BaCaHf2O6 [Imm2] was studied in DFT-HSE06, where its calculated max. energy gap near EF equals 5.697 eV and its calculated highest occupied to lowest unoccupied eigenvalue gap equals 5.697 eV. ZrNb3O6 [R-3] was studied in DFT-HSE06, where its calculated max. energy gap near EF equals 1.955 eV and its calculated highest occupied to lowest unoccupied eigenvalue gap equals 1.955 eV. The V_Br (q = 0) defect (14-fold site) in Cs3Li2Br5 [Imm2] (30-atom supercell) was studied in DFT-r2SCAN, where its calculated max. energy gap near EF equals 3.805 eV and its calculated highest occupied to lowest unoccupied eigenvalue gap equals 0.201 eV. gamma-magnesium orthosilicate was studied in DD-r²SCANH, where its calculated max. energy gap near EF equals 9.196 eV and its calculated highest occupied to lowest unoccupied eigenvalue gap equals 9.196 eV. Experimentally, Mg2SiO4 (forsterite, Pnma) has an optical gap of 7.5 eV (single crystal, onset of absorption, possibly excitonic, band gap may be higher, optical transmission).